Simulation summary

free-standing ZrO2 slab (parent phase: polar orthorhombic Pca21, orientation: (111), cation layers: 5), P ∥ c, F⁻(ads) on the P+ face and substitutional F_O on the P− face, 2 of each per 46 Å² cell by r2SCAN+rVV10 (remark: not checked against measurements) → mean bond length of fluorine with 2 cation neighbours on the negatively polarised face 2.17 Å, Bader charge averaged over F atoms bound to 2 cations on the face with negative polarization charge -0.79 e, mean bond length of oxygen with 3 cation neighbours on the negatively polarised face 2.16 Å, Bader charge averaged over O atoms bound to 3 cations on the face with negative polarization charge -1.33 e, mean bond length of oxygen with 4 cation neighbours on the negatively polarised face 2.19 Å, Bader charge averaged over O atoms bound to 4 cations on the face with negative polarization charge -1.34 e